{"compound": "CaTi2SnO6", "space_group": "Pmc21", "method": "DD-RSH-CAM with spin-orbit coupling", "calculated band gap [eV]": 3.15}
{"compound": "orthorhombic perovskite calcium zirconium trioxide", "system": "Cu at an interstitial site", "method": "the study of a defect (r²SCAN, against HSE06's band edges)", "E_form (mid-gap Fermi level, growth conditions favoring the defect) [eV]": 2.65, "energy to form the interstitial from its elemental reservoir at a mid-gap Fermi level [eV]": 2.65}
{"compound": "Ga7Te10", "space_group": "R32", "system": "Zn on Ga's site", "method": "the study of a defect (r²SCAN+rVV10, against HSE06's band edges)", "E_form (mid-gap Fermi level, growth conditions favoring the defect) [eV]": 0.24}
{"compound": "Nb5Rh3", "space_group": "P63/mcm", "method": "r2SCAN meta-GGA", "calculated band gap [eV]": 0.00}
{"compound": "Ga2GeS", "space_group": "#122", "system": "carriers: electrons", "method": "HSE06 hybrid DFT", "HSE06 electron effective mass along the lightest direction [m_0]": 0.10, "HSE06 electron effective mass along the heaviest direction [m_0]": 0.11, "assured DOS mass m_d* for electrons from HSE06 [m_0]": 0.10, "HSE06 Fermi surface complexity factor for electrons": 0.9, "assured electron Fermi-surface complexity factor N_v*K* at the HSE06 level": 0.9, "min[E_CB2(k) − E_CB1(k)] for k near the CBM (HSE06) [eV]": 0.63}
{"compound": "Ta3Zn2N", "space_group": "#213", "method": "r2SCAN meta-GGA", "net magnetization [μ_B/atom]": 0.00}
{"compound": "BaLaAlO4", "space_group": "#19", "method": "r2SCAN meta-GGA", "enthalpy of formation [eV per atom]": -3.43}
{"compound": "GdSn3", "space_group": "#221", "system": "(1 1 1) slab", "method": "r2SCAN meta-GGA", "remark": "on (111), O next to Gd, H to Gd and Sn", "dissociation barrier of adsorbed H2O (r2SCAN) [eV]": 1.01, "r2SCAN E_act for surface dissociation of H2O (gas-phase initial state) [eV]": 0.22, "r2SCAN energy of H2O fragments coadsorbed on neighboring sites [eV]": -0.31, "energy of the H2O dissociation transition state with the r2SCAN functional [eV]": 0.223}